Calculated properties

| Compound | Symmetry | Method | Result |
|---|---|---|---|
| tetragonal MgPt$_9$Ga$_2$ | P4/mmm | r²SCAN | CIELAB lightness L* 83; CIE a* -4; b* (CIELAB color) -2; colour coordinate C* (CIELAB) 4 |
| TiNi4Ir | C2/m | r²SCAN | mean Ti Bader volume 8.8 Å^3; mean Ni Bader volume 11.2 Å^3; mean Ir Bader volume 17.0 Å^3 |
| rhombohedral Cu$_3$NbTe$_3$S | R3m | r2SCAN+rVV10 | incompressibility 41 GPa |
| La2Pd3PtGa4 | P-4m2 | r²SCAN | electric field gradient (EFG) V$_{zz}$ at lanthanum nuclei -2.62 ×10²¹ V/m²; EFG asymmetry parameter η at the La site 0.84; La quadrupolar coupling constant C$_Q$ (absolute value) 13.0 MHz; highest La NQR frequency 2.58 MHz |
| Ba2ZnGa3Ge4 | P-4m2 | r²SCAN | imaginary dielectric function ε$_2$ (interband only) at 0.5 eV 36; imaginary dielectric function ε$_2$ (interband only) at 0.75 eV 29; imaginary dielectric function ε$_2$ (interband only) at 1 eV 20; imaginary dielectric function ε$_2$ (interband only) at 1.25 eV 15; imaginary dielectric function ε$_2$ (interband only) at 1.5 eV 16; imaginary dielectric function ε$_2$ (interband only) at 2 eV 24 |
| monoclinic Zr$_2$RhGa$_3$ | Cm | r²SCAN | plasma frequency 3.22 eV; v$_F$,rms 3.45 ×10⁵ m/s; ρ$_0$ × λ 17.8 ×10⁻¹⁶ Ω m²; minimum plasma energy ħω_p 2.82 eV; ħω_p (max) 3.76 eV; ρ × λ (best axis) 13.5 ×10⁻¹⁶ Ω m² |
| Sc3TaRh12 | P4/mmm | r²SCAN | Sc 3d PDOS at E$_F$ (states/eV/Sc atom) 0.48; Ta 5d PDOS at E$_F$ (states/eV/Ta atom) 0.50; Rh 4d PDOS at E$_F$ (states/eV/Rh atom) 0.78 |
| L12 Ni$_3$Ga | - | r²SCAN | imaginary dielectric function ε$_2$ (interband only) at 0.5 eV 28; imaginary dielectric function ε$_2$ (interband only) at 0.75 eV 60; imaginary dielectric function ε$_2$ (interband only) at 1 eV 70; imaginary dielectric function ε$_2$ (interband only) at 1.25 eV 55; imaginary dielectric function ε$_2$ (interband only) at 1.5 eV 44; imaginary dielectric function ε$_2$ (interband only) at 2 eV 24 |